| Formula | Symmetry | Case | Method | Remark | Result | observed |
|---|---|---|---|---|---|---|
| aluminum on zirconium's site in a stack of monoclinic ZrO<sub>2</sub>(010) sandwiched between TiN(001) electrodes with 5.5 more oxygen atoms per nm² | - | 8.4 Å from the electrode's outer plane at interface 1, in the monoclinic ZrO2, at a site bonded to 7 O, 9.2×10¹³ per cm² | LAK | one site in one model | charge state at the electrode's Fermi level -1 e; number of Bader electrons that the electrode gains from the defect -0.37; Bader charge of the Al atom 2.60 e | - |
| amorphous SiO2 with 4.1 F per nm² | - | etch step (*O)2SiF2 + H(g) → (*O)SiHF2 + *O• (H• breaking the Si-O back bond, from the Si side), at a site with one Si that starts bonded to F at 1.56, F at 1.58, O at 1.60 and O at 1.61 Å, whose 1.60 Å bond breaks, 1.45 nm² cell | HSE06-D3(BJ)//r2SCAN+rVV10 | not checked against measurements; one patch of a glass that a learned potential made; one site of one small amorphous model; the surface is metastable, as it has a lower form | adsorption energy before reaction (negative if bound) -0.01 eV; reaction energy (from the separated reactants to the product) 1.95 eV | - |
| beta-silicon nitride | - | N<sub>Si</sub>, net spin 1 μB at charge 0 and 0 μB at charge -1, in a metastable form at charge -1 | HISS | this method missed its lab check | transition level above valence band (0/-1) 2.73 eV; transition level below conduction band (0/-1) 3.90 eV | - |
| an isolated pair of neutral N and Au atoms | - | lowest electronic state found, head-on collision, by centre-of-mass energy | scalar-relativistic r2SCAN | not checked against measurements | distance of closest approach (at 1 eV) 1.474 Å; distance of closest approach (at 3 eV) 1.408 Å; distance of closest approach (at 10 eV) 1.275 Å; distance of closest approach (at 30 eV) 1.102 Å; distance of closest approach (at 100 eV) 0.878 Å; distance of closest approach (at 300 eV) 0.678 Å | - |
| diamond cubic Si | Fd-3m | interstitial Rh, in its lowest form at each charge | DD-r2SCAN | - | transition level above valence band (0/-1) 0.54 eV; pressure coefficient of the transition level's height above the valence band (0/-1) 7 meV/GPa; pressure coefficient of the transition level's depth below the conduction band (0/-1) -24 meV/GPa | - |
| amorphous WO3 with 4.1 OH per nm² (a model of tungsten's native oxide) | - | reaction O-H* + MoO2Cl2 → O-MoO2Cl* + HCl at a full inhibitor layer of acetic acid (bound by AcOH + OH* → C2H3O2* + H2O; 3.4 per nm²), 1.46 nm² cell, gas at 10 Pa | transition-state theory on HSE06-D3(BJ)//r2SCAN+rVV10 | not checked against measurements; an unconfirmed saddle; one patch of a glass that a learned potential made; with estimated vibrations | Arrhenius activation energy of the reaction from the adsorbed state (400 °C) 1.69 eV; log10 of the rate constant of the reaction from the adsorbed state in s⁻¹ (400 °C) 0.6; log10 of the reverse rate constant in s⁻¹ (400 °C) 7.8; log10 of the reaction probability per collision (400 °C) -10.0 | - |
| the gas-phase reaction WF6 + cyclo[OSiH2OSiH2OSiH2OSiH2] → W(OSiH2OSiH2OSiH2OSiH2F)F5 | - | second reactant: a molecular model of a siloxane ring of four Si; surface modeled: silica | r2SCAN-D4//ωB97X-D3(BJ) | not checked against measurements; part of the path wasn't followed, so the barrier may be higher | activation enthalpy at 298 K (from separated reactants, singlet path) 72.1 kJ/mol | - |
| orthorhombic ordered Hf<sub>0.5</sub>Zr<sub>0.5</sub>O<sub>2</sub> | Cmmm, #65 | C<sub>O</sub>, on the 4g site with 1 Hf + 2 Zr neighbours at a mean 2.10 Å | G0W0@r2SCAN + r2SCAN relaxation energies | the host's gap may be too narrow; not converged with the cell's size; not checked against measurements | transition level above valence band (+4/+3) 2.94 eV; transition level above valence band (-1/-2) 3.19 eV | - |
| tetragonal pentatungsten trisilicide | I4/mcm, #140 | off-center C on Si's site, the 8h Si site | RPBE + defect scattering theory | not checked against measurements; spin-orbit coupling would change it | residual resistivity in the dilute limit (averaged over directions) 41.2 μΩ cm per at.% | - |
| gaseous BH(OMe) | - | name: hydrido(methoxo)boron | binary-encounter-Bethe (BEB) theory on Hartree-Fock orbitals with an ωB97M-V threshold | not checked against measurements | peak total electron-impact ionization cross section 6.46 Å²; electron energy at the peak of the ionization cross section 78 eV | - |
| m-hafnium dioxide | - | Sn<sub>Hf</sub>, charge -1, spin 1/2, about C1 symmetry, nucleus: O with 3 Hf at 2.12 to 2.19 Å and 1 Sn at 2.31 Å, 2.31 Å from the atom with the most spin | HSE | this charge is never the stable one | isotropic ¹⁷O hyperfine coupling a -105 MHz; axial ¹⁷O hyperfine coupling b (A∥ = a + 2b) -12.0 MHz; quadrupole coupling eQVzz/h of ¹⁷O -0.81 MHz; field-gradient asymmetry η 0.37; net spin on the atom (in its Voronoi cell) 0.093 electrons; net s spin on the atom (in its PAW sphere) 0.012 electrons | - |
| Cl on O's site in amorphous InGaZnO4 (cooled at 270 K/ps) | - | at an O site originally bonded to Zn at 1.87 Å, Zn at 1.98 Å, In at 2.08 Å, In at 2.22 Å | r²SCAN | a learned potential made the glass; not checked against measurements; one site in one model; includes a lasting rearrangement of the glass | transition level below conduction band (+1/-1) -0.43 eV | - |
| Ru (0001), bare | - | reaction RuO4 → RuO3* + O* at a full inhibitor layer of methanethiol (bound by MeSH → CH3S* + ½ H2; 6.3 per nm²), 1.57 nm² cell, gas at 10 Pa | transition-state theory on r2SCAN+rVV10 | not checked against measurements; an unconfirmed saddle; other bonds change too; the adsorbed precursor is ionized, so this holds only at about one per cell; the inhibitors move aside, over an unknown barrier; with estimated vibrations | log10 of the net rate per site in s⁻¹, ignoring competing reactions (150 °C) 4.3; log10 of the net rate per site in s⁻¹, ignoring competing reactions (250 °C) 4.3; log10 of the net rate per site in s⁻¹, ignoring competing reactions (350 °C) 4.2 | - |
| Hf-substituted wurtzite Al<sub>0.67</sub>Sc<sub>0.33</sub>N (cation-site fraction 6.25%) with compensating cation vacancies (cation-site fraction 2.08%) | - | stress-free, one quasi-random Al28Sc16Hf3N48 cell | HSE | - | longitudinal sound speed along c at open circuit 7.89 km/s | - |
| cubic molybdenum | Im-3m, #229 | under a constant hydrostatic tension of 2 GPa | r²SCAN | - | lattice constant a 3.159 Å | Mo (bcc, Im-3m) at ambient pressure: a = 3.147 Å (293 K) |
| gas-phase dissociative electron attachment e⁻ + CH3CF=CH2 → CH2=CF + CH3⁻ | - | parent molecule: 2-fluoropropene | r2SCAN-D4//ωB97X-D3(BJ) | not checked against measurements | thermochemical threshold energy at 0 K 4.31 eV | - |